PBEsol ΔSCF on HSE06 geometries predicts that an O atom (bonded to 1 Si at 1.65 Å, 1 Hf at 2.08 Å and 1 Zr at 2.31 Å; 3.2 Å from the defect's centre; 0.9 Å into the orthorhombic Hf0.5Zr0.5O2 from the interface) at an O vacancy (charge +2; 1.9 Å into the amorphous SiO2 from the interface) in a stack of orthorhombic Hf0.5Zr0.5O2(100) film on an amorphous SiO2 substrate (remark: atoms' shifts narrowly missed their lab check; one small model of the interface; the alloy is an ordered stand-in; includes a wider rearrangement of the stack; atoms move off their sites; the defect has rebonded away from its first site) has a ΔEB(O 1s) relative to the mean defect-free o-Hf0.5Zr0.5O2 line of 1.38 eV, a ground-state part of the O 1s core-level binding-energy shift vs. the average line in pristine orthorhombic Hf0.5Zr0.5O2 of 0.77 eV and a final-state contribution to the O 1s core-level shift relative to the average line inside defect-free orthorhombic Hf0.5Zr0.5O2 of 0.61 eV.